Computed values

Na₄Np₃PuS₈ [R-3m] was studied in r²SCAN, where its V/N equals 24.0 A^3/atom.
Na2ThGeSe4 [P2/m] was studied in r²SCAN+rVV10, where its V/N equals 25.7 A^3/atom.
GeAtBr [P3m1] was studied in r²SCAN+rVV10, where its V/N equals 33.2 A^3/atom.
Na5CmO4 [Immm] was studied in r²SCAN, where its V/N equals 14.9 A^3/atom.